Q: What does HSE06 on r2SCAN geometries give for a Zn atom (neighbours O at 1.97, 2.00, 2.04 and 2.05 Å; H at 2.11 Å; nearest metal Zn at 2.85 Å; 2.11 Å from the defect) at interstitial H (charge 0; as H on metal; nearest metals Zn at 1.6 Å, Zn at 2.1 Å, Zn at 2.8 Å, Zn at 3.2 Å and In at 3.3 Å) in amorphous indium gallium zinc oxide with an atomic ratio of In:Ga:Zn = 1:1:2 (remark: a learned potential made the glass; the structure isn't a minimum in HSE06; the isotropic part lacks core polarization; this form is never the stable one in HSE06)?
A: The isotropic ⁶⁷Zn hyperfine coupling constant is -27.1 MHz, the smallest-magnitude principal value of the ⁶⁷Zn hyperfine tensor is -24.4 MHz, the intermediate-magnitude principal value of the ⁶⁷Zn hyperfine tensor is -25.9 MHz and the principal value of A(⁶⁷Zn) with the largest magnitude is -30.9 MHz.

Q: What does r2SCAN meta-GGA give for a Zn atom (neighbours O at 1.91, 1.92 and 2.01 Å; H at 1.77 Å; nearest metal Zn at 3.13 Å; 1.77 Å from the defect) at an O vacancy holding two H (charge +1; as two H on metals; the missing O was bonded to 1 Ga and 2 Zn; nearest metals Zn at 1.8 Å, Ga at 2.2 Å, Zn at 2.5 Å, Zn at 3.3 Å and Ga at 3.7 Å) in amorphous InGaZnO4 of low density (5.53 g/cm³) (remark: a learned potential made the glass; the structure isn't a minimum in HSE06; the isotropic part lacks core polarization; this form is never the stable one in HSE06)?
A: The isotropic ⁶⁷Zn hyperfine coupling constant is -33.0 MHz, the smallest-magnitude principal value of the ⁶⁷Zn hyperfine tensor is -21.2 MHz, the intermediate-magnitude principal value of the ⁶⁷Zn hyperfine tensor is -32.6 MHz and the principal value of A(⁶⁷Zn) with the largest magnitude is -45.2 MHz.

Q: What does r2SCAN meta-GGA give for a Zn atom (neighbours O at 1.93, 1.93 and 2.02 Å; nearest metal Zn at 2.74 Å; 1.94 Å from the defect) at an O vacancy (charge +1; the missing O was bonded to 4 Zn; nearest metals Zn at 1.9 Å, Zn at 1.9 Å, Zn at 2.0 Å, Zn at 2.1 Å and Zn at 3.5 Å) in amorphous In-Zn oxide (In:Zn = 1:5) (remark: not checked against measurements; a learned potential made the glass; it may ionize in a larger cell; the isotropic part lacks core polarization; this form is never the stable one in HSE06)?
A: The isotropic ⁶⁷Zn hyperfine coupling constant is 144 MHz, the smallest-magnitude principal value of the ⁶⁷Zn hyperfine tensor is 135 MHz, the intermediate-magnitude principal value of the ⁶⁷Zn hyperfine tensor is 138 MHz and the principal value of A(⁶⁷Zn) with the largest magnitude is 159 MHz.

Q: What does r2SCAN meta-GGA give for a Zn atom (neighbours O at 1.84, 1.87 and 2.07 Å; nearest metal Zn at 2.81 Å; 2.16 Å from the defect) at an O vacancy (charge +1; the missing O was bonded to 1 Ga and 3 Zn; nearest metals Ga at 2.0 Å, Zn at 2.2 Å, Zn at 2.3 Å, Zn at 2.7 Å and Zn at 3.3 Å) in amorphous Ga-Zn-O with Ga:Zn = 1:2 (remark: not checked against measurements; a learned potential made the glass; the isotropic part lacks core polarization; this form is never the stable one in HSE06)?
A: The isotropic ⁶⁷Zn hyperfine coupling constant is 4.1 MHz, the smallest-magnitude principal value of the ⁶⁷Zn hyperfine tensor is 0.7 MHz, the intermediate-magnitude principal value of the ⁶⁷Zn hyperfine tensor is 3.8 MHz and the principal value of A(⁶⁷Zn) with the largest magnitude is 7.7 MHz.

Task: estimate the LAK on r2SCAN geometries result for a Zn atom (neighbours O at 1.92, 1.96 and 1.96 Å; nearest metal Zn at 3.02 Å; 1.78 Å from the defect) at an O vacancy (charge +1; the missing O was bonded to 1 Ga and 3 Zn; nearest metals Zn at 1.8 Å, Ga at 1.8 Å, Zn at 2.4 Å, Zn at 2.7 Å and Zn at 3.3 Å) in amorphous indium gallium zinc oxide with an atomic ratio of In:Ga:Zn = 1:3:6 (remark: not checked against measurements; a learned potential made the glass; the isotropic part lacks core polarization; this form is never the stable one in HSE06).
Answer: isotropic ⁶⁷Zn hyperfine coupling constant 73.7 MHz, smallest-magnitude principal value of the ⁶⁷Zn hyperfine tensor 65.0 MHz, intermediate-magnitude principal value of the ⁶⁷Zn hyperfine tensor 68.7 MHz and principal value of A(⁶⁷Zn) with the largest magnitude 87.4 MHz

Task: estimate the HSE06 on r2SCAN geometries result for a Zn atom (neighbours O at 1.96, 1.97, 1.98 and 2.01 Å; nearest metal Zn at 2.75 Å; 4.77 Å from the defect) at an O vacancy (charge +1; the missing O was bonded to 2 Ga and 2 Zn; nearest metals Ga at 1.8 Å, Ga at 1.8 Å, Zn at 2.3 Å, Zn at 2.4 Å and Zn at 3.5 Å) in amorphous Ga-Zn-O with Ga:Zn = 1:1 (remark: not checked against measurements; a learned potential made the glass; the isotropic part lacks core polarization; this form is never the stable one in HSE06).
Answer: isotropic ⁶⁷Zn hyperfine coupling constant 10.9 MHz, smallest-magnitude principal value of the ⁶⁷Zn hyperfine tensor 10.3 MHz, intermediate-magnitude principal value of the ⁶⁷Zn hyperfine tensor 10.5 MHz and principal value of A(⁶⁷Zn) with the largest magnitude 11.9 MHz

Task: estimate the LAK on r2SCAN geometries result for a Zn atom (neighbours O at 1.85, 1.93 and 1.96 Å; nearest metal Ga at 2.73 Å; 2.16 Å from the defect) at an O vacancy (charge +1; the missing O was bonded to 4 Zn; nearest metals Zn at 1.8 Å, Zn at 2.0 Å, Zn at 2.2 Å, Zn at 2.7 Å and Zn at 3.6 Å) in amorphous Ga-Zn-O with Ga:Zn = 1:5 (remark: not checked against measurements; a learned potential made the glass; the isotropic part lacks core polarization; this form is never the stable one in HSE06).
Answer: isotropic ⁶⁷Zn hyperfine coupling constant 6.1 MHz, smallest-magnitude principal value of the ⁶⁷Zn hyperfine tensor 2.3 MHz, intermediate-magnitude principal value of the ⁶⁷Zn hyperfine tensor 4.8 MHz and principal value of A(⁶⁷Zn) with the largest magnitude 11.1 MHz

Task: estimate the LAK on r2SCAN geometries result for a Zn atom (neighbours O at 1.99, 2.02 and 2.04 Å; H at 1.71 Å; nearest metal Zn at 2.90 Å; 1.71 Å from the defect) at an O vacancy holding one H (charge 0; as H on metal; the missing O was bonded to 2 Ga and 2 Zn; nearest metals Ga at 1.9 Å, Zn at 2.1 Å, Ga at 2.1 Å, Zn at 3.2 Å and Ga at 3.2 Å) in amorphous Ga-Zn-O with Ga:Zn = 2:1 (remark: not checked against measurements; a learned potential made the glass; the isotropic part lacks core polarization; this form is never the stable one in HSE06).
Answer: isotropic ⁶⁷Zn hyperfine coupling constant 44.1 MHz, smallest-magnitude principal value of the ⁶⁷Zn hyperfine tensor 41.2 MHz, intermediate-magnitude principal value of the ⁶⁷Zn hyperfine tensor 42.2 MHz and principal value of A(⁶⁷Zn) with the largest magnitude 49.1 MHz

Task: estimate the HSE06 on r2SCAN geometries result for a Zn atom (neighbours O at 1.96, 1.96, 2.00 and 2.12 Å; H at 1.93 Å; nearest metal Ga at 2.83 Å; 1.93 Å from the defect) at interstitial H (charge 0; as H on metal; nearest metals Zn at 1.9 Å, Ga at 2.2 Å, Ga at 2.8 Å, Ga at 2.9 Å and Ga at 3.0 Å) in amorphous Ga-Zn-O with Ga:Zn = 5:1 (remark: a learned potential made the glass; the isotropic part lacks core polarization; this form is never the stable one in HSE06).
Answer: isotropic ⁶⁷Zn hyperfine coupling constant -32.0 MHz, smallest-magnitude principal value of the ⁶⁷Zn hyperfine tensor -24.2 MHz, intermediate-magnitude principal value of the ⁶⁷Zn hyperfine tensor -32.8 MHz and principal value of A(⁶⁷Zn) with the largest magnitude -39.1 MHz

Task: estimate the HSE06 on r2SCAN geometries result for a Zn atom (neighbours O at 1.98, 1.99, 2.03, 2.07 and 2.20 Å; nearest metal Zn at 2.78 Å; 4.38 Å from the defect) at interstitial H (charge 0; as H on metal; nearest metals Zn at 1.7 Å, Zn at 1.8 Å, Zn at 2.5 Å, Zn at 3.1 Å and In at 3.3 Å) in amorphous In-Zn oxide (In:Zn = 1:2) (remark: a learned potential made the glass; the structure isn't a minimum in HSE06; the isotropic part lacks core polarization; this form is never the stable one in HSE06).
Answer: isotropic ⁶⁷Zn hyperfine coupling constant -15.8 MHz, smallest-magnitude principal value of the ⁶⁷Zn hyperfine tensor -10.1 MHz, intermediate-magnitude principal value of the ⁶⁷Zn hyperfine tensor -17.5 MHz and principal value of A(⁶⁷Zn) with the largest magnitude -19.8 MHz

Q: What does LAK on r2SCAN geometries give for a Zn atom (neighbours O at 1.97, 2.02, 2.03 and 2.03 Å; nearest metal Zn at 2.69 Å; 5.11 Å from the defect) at an O vacancy (charge +1; the missing O was bonded to 1 In and 3 Zn; nearest metals Zn at 1.9 Å, Zn at 2.0 Å, Zn at 2.1 Å, In at 2.2 Å and Zn at 3.1 Å) in amorphous In-Zn-O with In:Zn = 1:3 (remark: not checked against measurements; a learned potential made the glass; it may ionize in a larger cell; the isotropic part lacks core polarization; this form is never the stable one in HSE06)?
A: The isotropic ⁶⁷Zn hyperfine coupling constant is 9.8 MHz, the smallest-magnitude principal value of the ⁶⁷Zn hyperfine tensor is 9.2 MHz, the intermediate-magnitude principal value of the ⁶⁷Zn hyperfine tensor is 9.4 MHz and the principal value of A(⁶⁷Zn) with the largest magnitude is 10.7 MHz.

Q: What does LAK on r2SCAN geometries give for a Zn atom (neighbours O at 1.99, 2.05, 2.06 and 2.08 Å; H at 1.60 Å; nearest metal Ga at 2.79 Å; 1.6 Å from the defect) at interstitial H (charge 0; as H on metal; nearest metals Zn at 1.6 Å, Ga at 2.6 Å, Zn at 3.2 Å, Ga at 3.4 Å and In at 3.4 Å) in amorphous indium gallium zinc oxide with an atomic ratio of In:Ga:Zn = 1:2:1 (remark: a learned potential made the glass; the structure isn't a minimum in HSE06; the isotropic part lacks core polarization; this form is never the stable one in HSE06)?
A: The isotropic ⁶⁷Zn hyperfine coupling constant is -47.3 MHz, the smallest-magnitude principal value of the ⁶⁷Zn hyperfine tensor is -24.5 MHz, the intermediate-magnitude principal value of the ⁶⁷Zn hyperfine tensor is -41.6 MHz and the principal value of A(⁶⁷Zn) with the largest magnitude is -75.6 MHz.

Q: What does HSE06 on r2SCAN geometries give for the metal with the most spin at interstitial H (charge 0; with a neutral H atom or a hole on O) in amorphous indium gallium zinc oxide with an atomic ratio of In:Ga:Zn = 5:1:6 (remark: a learned potential made the glass; the isotropic part lacks core polarization; such forms are almost never the stable ones; most sites ionize in HSE06)?
A: The isotropic ⁶⁷Zn hyperfine coupling (mean over 9 sites where that is Zn) is -47.0 MHz, the isotropic ⁶⁷Zn hyperfine coupling (lowest of 9 sites where that is Zn) is -81.0 MHz, the isotropic ⁶⁷Zn hyperfine coupling (highest of 9 sites where that is Zn) is 2.0 MHz, the scatter (1σ) of the isotropic ⁶⁷Zn hyperfine coupling (over 9 sites where that is Zn) is 25 MHz, the isotropic ⁶⁷Zn hyperfine coupling (mean over the 3 sites where it's bonded to 3 O and 1 H) is -29.0 MHz and the isotropic ⁶⁷Zn hyperfine coupling (mean over the 6 sites where it's bonded to 4 O and 1 H) is -57.0 MHz.